DFT results

Crystal & Symmetry & Method & Volume [Å³/atom] \\
\hline
bismuth oxysulfide (Bi2O2S) & Pnma, No. 62 & r²SCAN+rVV10 & 17.6 \\